Calculated properties

Formula  Symmetry  System  Method  Remark  Result
clean Ge(100)-p(2×2) surface with asymmetric dimers  -  surface Ge atom (bonded to 3 Ge, and to I of the adsorbate; 0.7 Å below the adsorbate-free surface's top heavy atom; one of 4 alike) beside reacted SiI4 (split into I2Si (on Ge) and 2 × I (on Ge)), adsorption density 0.78 nm⁻²  HSE06 ΔSCF on r²SCAN+rVV10 geometries  its lab check passed, but had no case like this; a 3p hole stands in for the 3d one; other products may be lower  Ge 3d5/2 binding energy (referenced to the vacuum level of the adsorbate-free surface, calibrated to one measured line) 34.13 eV; Ge 3d5/2 chemical shift referenced to the substrate's own Ge 3d5/2 line 0.31 eV
gaseous hafnium tetraiodide (HfI4)  -  I atom (bonded to Hf; one of 4 alike), isolated molecule  all-electron r²SCAN ΔSCF on r²SCAN+rVV10 geometries  its lab check passed, but lacked some of these elements  I 3d5/2 binding energy shift relative to I bonded to H in gas-phase HI -1.15 eV
molybdenum  Im-3m  Ru-H pair (Ru on Mo's site and interstitial H), cell with 108 lattice sites, defect–defect distance 2.85 Å, 2 bridging host atoms, H 4-fold coordinated to Mo  r2SCAN meta-GGA  -  relaxation volume difference ΔΩ_rel (pair minus sum of isolated defects) 0.0 Å³; largest shift in position of any host atom 0.09 Å; QTAIM atomic charge q(Ru) -0.81 e; nearest Ru–Mo separation 2.72 Å; displacement of Ru from the ideal lattice site 0.04 Å; QTAIM atomic charge q(H) -0.52 e
amorphous indium gallium zinc oxide with an atomic ratio of In:Ga:Zn = 3:2:1  -  In atom (with a share of the trapped electrons; neighbours O at 2.17, 2.19, 2.19 and 2.36 Å; nearest metal In at 2.88 Å; 2.01 Å from the defect) at an O vacancy holding one H (charge -1; as H on metal; the missing O was bonded to 3 In; nearest metals In at 1.9 Å, In at 2.0 Å, In at 2.4 Å, In at 3.0 Å and Ga at 3.5 Å)  r2SCAN meta-GGA  a learned potential made the glass; metals trap two of the electrons, and in HSE06 such forms are almost never as stable as charge +1  excess s-electron population in the atomic sphere over that of the same atom in the absence of the defect 0.11
InGaZnO4 in a low-density amorphous state at 4.75 g/cm³  -  O atom (bonded to 2 In and 1 Zn; 3.24 Å from the defect) at two interstitial H from a split H2 (charge 0; as one H on metal and a hydroxyl; the metals nearest to either H are In at 1.7 Å, Zn at 2.4 Å, Zn at 2.4 Å, In at 2.8 Å and Zn at 3.4 Å)  r2SCAN meta-GGA  not checked against measurements; a learned potential made the glass; the structure isn't a minimum in HSE06; with the core hole its sign may differ  O 1s XPS binding energy shift (initial-state approximation) referenced to the mean of all O sites in the defect-free film -0.62 eV; initial-state oxygen 1s core-electron binding energy minus that of the same atom without the defect -0.15 eV
a Si vacancy near the interface of pseudomorphic Si0.5Ge0.5 on Si(001)  -  7.5 Å into the Si from interface 1, at a site bonded to 4 Si  HSE06 hybrid DFT  one site in one model  net spin moment of the cell at charge +2 0.00 Bohr magnetons; minimum silicon–silicon separation across the vacancy in the +2 charge state 3.86 Å
hydroxylated anatase TiO2 (001) facet with 4.7 singly coordinated OH groups per nm²  -  C atom (in C2H8NOTi; bonded to 3 H and N; one of 2 alike) of the adsorbed product of the step (O)2Ti(NMe2)2* + H2O → (O)2Ti(NMe2)(OH)* + HNMe2 (earlier: Ti(NMe2)4 binds at O-H and loses NMe2 as HNMe2, then the grafted group loses NMe2 as HNMe2 to another O-H), adsorption density 0.78 nm⁻²  PBEsol ΔSCF on r²SCAN+rVV10 geometries  not checked against measurements; the real surface's full reconstruction is left out; one NMe2 had taken a further hydrogen beforehand, which the equation doesn't show; the product may have lower forms  C 1s BE shift, ref. C bonded to 3 H and N in gaseous Ti(NMe2)4, averaged over 8 such atoms 1.23 eV
monoclinic ZrO2  P21/c  Ge on Zr's site next to interstitial F, charge 0, spin 1/2, about C1 symmetry, nucleus: Zr with 8 O at 2.05 to 2.38 Å, 2.23 Å from the atom with the most spin  PBEsol on HSE06 geometries  a lower, rearranged state exists; the isotropic part lacks core polarization  b(⁹¹Zr) (axial hf coupling, A∥ = a + 2b) 0.36 MHz
wurtzite GaN  P63mc  Ca on Ga's site next to In on Ga's site, charge +1, spin 1, about Cs symmetry, nucleus: N with 4 Ga at 1.93 to 1.95 Å, 2.89 Å from the atom with the most spin, mean of 2 alike  HSE06 hybrid DFT  -  local p-channel spin population (PAW-sphere projection) 0.050 electrons
4H-carborundum  -  (As(Si)–F(C)) defect complex, 4H polytype, charge +1, spin 1/2, on the hexagonal site of Si and the quasi-cubic site of C, about C1 symmetry, nucleus: Si with 3 C at 1.86 to 1.88 Å, with the most spin  r²SCAN on HSE06 geometries  -  ∫(ρ↑ − ρ↓) dV over the atom's Voronoi cell 0.441 electrons
amorphous gallium zinc oxide with an atomic Ga:Zn ratio of 1:1  -  Ga atom (with a share of the trapped electrons; neighbours O at 1.86, 1.90 and 1.94 Å; nearest metal Ga at 2.49 Å; 3.08 Å from the defect) at interstitial H (charge -1; as a hydroxyl; nearest metals Ga at 2.5 Å, Zn at 2.6 Å, Zn at 2.8 Å, Zn at 2.8 Å and Ga at 3.1 Å)  LAK ΔSCF on r²SCAN geometries  not checked against measurements; a learned potential made the glass; metals trap two of the electrons; includes a lasting rearrangement of the glass; without the cell's charged background, about 0.2 eV higher per unit of positive charge  ΔBE(Ga 2p) relative to the Ga mean in the defect-free film -0.40 eV
amorphous In-Ga-Zn oxide (In:Ga:Zn = 2:1:1)  -  metal atom (of those within 4 Å) whose 1s level changes most at an O vacancy (charge +2)  LAK ΔSCF on r²SCAN geometries  not checked against measurements; a learned potential made the glass; without the cell's charged background, about 0.2 eV higher per unit of positive charge; some sites include a lasting rearrangement of the glass  In 3d BE shift vs. the defect-free film's In mean (average of 17 In sites) 0.41 eV; lowest shift in In 3d core-electron binding energy (ΔCEBE) among 17 indium sites, measured from the indium mean in the defect-free film -0.81 eV; highest indium 3d binding-energy shift among the 17 sites occupied by indium, with that element's mean in the defect-free film taken as zero 0.81 eV; mean In 3d core-level binding-energy shift over the 9 sites bonded to 5 O (relative to the In mean in the defect-free film) 0.40 eV
rearranged form of amorphous HfO2 with F, then modified (O replaced by 2 F: 3.3 per nm²)  -  recoil ejection of HfF5 from the surface, collective outward surface-normal recoil of 15.99 eV on HfF5 with its co-shared ligands, 1 Hf-O, 1 Hf-F and 4 F-Hf substrate bonds, Hf 2.21 Å below the highest atom, 1.19 nm² cell, 0 K, one trajectory  r²SCAN molecular dynamics  may be off, as the trajectory didn't conserve energy well; a learned potential made the glass  mag. moment on the HfF5 (atomic spheres, 141.78 fs) 0.00 Bohr magnetons; mag. moment on the HfF5 (atomic spheres, 167.52 fs) 0.00 Bohr magnetons; mag. moment on the HfF5 (atomic spheres, 194.36 fs) 0.00 Bohr magnetons; mag. moment on the HfF5 (atomic spheres, 221.36 fs) 0.00 Bohr magnetons; mag. moment on the HfF5 (atomic spheres, 248.36 fs) 0.00 Bohr magnetons; mag. moment on the HfF5 (atomic spheres, 274.94 fs) 0.00 Bohr magnetons
gas-phase protolysis Si(CH3)(N(CH3)2)(NH2)2 + NH3 → Si(N(CH3)2)(NH2)3 + CH4  -  -  ωB97M-V//ωB97X-D3(BJ)  -  ΔH of reaction at 298 K -70.2 kJ mol⁻¹; Gibbs free energy of reaction at 100 °C and 1 bar -62.9 kJ mol⁻¹; Gibbs free energy of reaction at 200 °C and 1 bar -60.9 kJ mol⁻¹; Gibbs free energy of reaction at 300 °C and 1 bar -58.9 kJ mol⁻¹; Gibbs free energy of reaction at 400 °C and 1 bar -56.9 kJ mol⁻¹
Cl/Si0.5Ge0.5(100)-(2×1) at a coverage of one Cl on each dimer atom  -  etch step (*Si)SiCl3 + *Ge-Cl → *Si-*Ge + SiCl4(g), where the two that stay were already bonded before the step (SiCl4 leaving, with a neighbour's Cl; once the site has reacted with 2 Cl2), starting coordination of the Si site: 3 Cl at 2.05, 2.05, 2.06 Å + 1 Si at 2.46 Å, scissile bond 2.46 Å, A_cell = 1.22 nm²  HSE06-D3(BJ)//r²SCAN+rVV10  includes the strain of a crowded layer; its k-points omit Γ, so the gap may be too wide; may include the relief of strain in an etched pit; one random arrangement of the alloy  theoretical gap between the highest occupied and lowest unoccupied levels of the thin slab, surface states included, after the step and loss of any gaseous product 1.69 eV; highest occupied energy level of the slab relative to vacuum after the reaction step and removal of any gaseous product -6.56 eV; E_LUMO of the reacted slab (E_vac = 0, any gas product removed) -4.87 eV
single Pt adatom at a type-A step edge (square microfacet) of Cu(111)  -  -  transition-state theory on r²SCAN+rVV10  this method missed its lab check on barriers; the adatom is metastable, as it's lower once it enters or rearranges the surface  k_hop,down per path (T = 25 °C) 3.5e-07 s⁻¹; k_hop,down per path (T = 100 °C) 0.0020 s⁻¹; k_hop,down per path (T = 250 °C) 37 s⁻¹; k_hop,down per path (T = 400 °C) 8600 s⁻¹
polar orthorhombic (Pca21) Hf0.5Zr0.5O2 with Ce on 12.5% of the cation sites  -  clamped to the polar phase's (111) plane at 0% biaxial strain, in its own lowest orientation, one quasi-random Hf14Zr14Ce4O64 cell  r²SCAN+rVV10  -  unit-cell volume per cation site 34.54 Å³; mean in-plane stress (tensile positive) 0.4 GPa
moly disilicide  I4/mmm  dissolved Cr, Δμi ≤ 0 and vacancy E_f ≥ 0 as the only bounds on the rich limits, no limits from other compounds  optB86b-vdW on r²SCAN geometries  the same calculation in r2SCAN missed its lab check; may not be converged with the cell's size; this route is in doubt  activation energy for Mo-vacancy-mediated diffusion at equilibrium under Mo-rich conditions, referenced to the most stable site 9.52 eV; equilibrium Ea for Mo-vacancy-assisted diffusion from the ground-state site, Si-rich 8.15 eV
pristine hexagonal La2O3(0001)  -  Cl atom (bonded to Mo, and to La of the surface) of intact adsorbed MoO2Cl2, adsorption density 0.83 nm⁻²  PBEsol ΔSCF on r²SCAN+rVV10 geometries  not checked against measurements; a little less sure, as it converged slowly  Cl 2p3/2 binding energy shift relative to Cl bonded to Mo in gas-phase MoO2Cl2 -3.35 eV
amorphous indium gallium oxide with an atomic In:Ga ratio of 1:2  -  O atom (bonded to 1 In and 2 Ga; 2.54 Å from the defect) at an O vacancy holding one H (charge +1; as H on metal; the missing O was bonded to 1 In and 2 Ga; nearest metals Ga at 1.8 Å, Ga at 1.9 Å, In at 2.1 Å, Ga at 3.0 Å and Ga at 3.3 Å)  HSE06 on r²SCAN geometries  such values missed their lab check; a learned potential made the glass  ¹⁷O quadrupolar coupling constant C_Q 4.75 MHz
wurtzite ZnO(10-10) fluorinated to 11.9 F/nm²  -  surface O atom (bonded to Mo of the adsorbate; 1.0 Å above the adsorbate-free surface's top heavy atom) beside reacted MoF6 (split into F5MoO (with O from the slab, on Zn) and F (on Zn)), adsorption density 0.75 nm⁻²  HSE06 ΔSCF on r²SCAN+rVV10 geometries  its lab check passed, but had no case like this; the surface is metastable, as it has a lower form; other products may be lower; less sure, as electrons probably drifted into a level that the hole pulls down  O 1s binding energy (referenced to the vacuum level of the adsorbate-free surface, calibrated to one measured line) 538.97 eV; O 1s chemical shift referenced to the substrate's own O 1s line 1.73 eV
Ru(0001)-(1×1)-H with H in all fcc hollows  -  surface Ru atom (bonded to 2 H and 9 Ru, and to Si of the adsorbate; 0.1 Å above the adsorbate-free surface's top heavy atom; one of 2 alike) beside intact adsorbed SiF2, adsorption density 0.99 nm⁻²  RPBE ΔSCF on r²SCAN+rVV10 geometries  its lab check passed, but had no case like this; a bond of the surface opens  BE(Ru 3d5/2) relative to the Fermi edge with single-line experimental calibration 279.78 eV; Ru 3d5/2 chemical shift referenced to the substrate's own Ru 3d5/2 line -0.22 eV
regular Si-Si bond with added NH near the interface of Si4O5N2 on Si(001)  -  0.1 Å from interface 2 on the amorphous Si4O5N2 side  HSE06 hybrid DFT  one site in one model; one charge is only metastable; a lower structure may be missing; the passivant doesn't stay bonded at the defect; the defect moves or rebonds away from this site; this method missed its lab check  Fermi energy relative to the Si VBM at which charge states +2 and 0 are equally stable -0.51 eV; Fermi energy relative to the Si VBM at which charge states +1 and 0 are equally stable -1.22 eV
amorphous In-Ga-Zn oxide (In:Ga:Zn = 1:3:6)  -  O atom (bonded to 1 In and 3 Zn; 3.08 Å from the defect) at an O vacancy with one H 3.6 Å away (charge -1; as H on metal; the missing O was bonded to 4 Zn; the metals nearest to the vacant site are Zn at 1.6 Å, In at 1.6 Å, Zn at 1.9 Å, Zn at 3.3 Å and Zn at 3.5 Å)  HSE06 on r²SCAN geometries  such values missed their lab check; a learned potential made the glass; metals trap two of the electrons, and in HSE06 such forms are almost never as stable as charge +1; the sign means little, as η is near 1  ¹⁷O quadrupolar coupling constant C_Q -1.37 MHz